PBEsol on HSE06 bands+SOC gives rhombohedral ordered In<sub>0.5</sub>Al<sub>0.5</sub>N in R-3m, no. 166 a hole mobility within the (001) plane at 300 K of 52.73 cm²/Vs, a c-axis hole mobility at 300 K of 119.2 cm²/Vs, an in-plane averaged hole mobility μ<sub>h</sub> (strained plane, T = 300 K) of 85.95 cm²/Vs and a μ<sub>p</sub> normal to the strained plane at 300 K of 52.73 cm²/Vs.